Calculated properties

According to G0W0@r2SCAN, HO4SeY3 in R-3m, no. 166 has a bandgap calculated with G0W0 of 3.99 eV.

According to G0W0@r2SCAN, BrGaS4Zn3 in I-4, no. 82 has a bandgap calculated with G0W0 of 3.23 eV.

According to G0W0@r2SCAN, As3NaO12Si2 in R-3, no. 148 has a bandgap calculated with G0W0 of 7.08 eV.

According to G0W0@r2SCAN, Al2O7SrY2 in I4/mmm, no. 139 has a bandgap calculated with G0W0 of 6.33 eV.

According to G0W0@r2SCAN, BiO8SbSc2 in P2/c, no. 13 has a bandgap calculated with G0W0 of 3.46 eV.

At the G0W0@r2SCAN level, Cd2HgSSe2 in Cmc2_1, no. 36 shows a bandgap calculated with G0W0 of 1.28 eV.

According to G0W0@r2SCAN, B2InO6Tl in R-3, no. 148 has a bandgap calculated with G0W0 of 3.87 eV.

According to G0W0@r2SCAN, Ca4Ta2O9 in P-3c1 has a bandgap calculated with G0W0 of 7.04 eV.